formula, space group, case, method, remark, result
AlGaInSb3, Cm, "neutral Sb-site vacancy (next to 1 Al, 1 Ga and 2 In), 36-atom host supercell, chemical potentials taken from the elemental phases", SCAN+rVV10, doubtful: it includes the strain energy of another functional's geometry, formation enthalpy 2.6 eV
Se2Te4Zr3, P-3m1, "neutral Zr-site vacancy (next to 6 Te), periodic cell with 36 atoms", r2SCAN+rVV10, -, density of states within about 0.4 eV of the Fermi energy 0.352 states/eV per atom